Ti$_2$HgCl$_4$ in #12, external pressure of 1.5 GPa
functional: LDA
volume: 21.1 Å³ per atom

AgPN2 in I-42d, at 16 GPa
functional: PET-OMAD-S (machine-learned potential)
volume: 10.2 Å³ per atom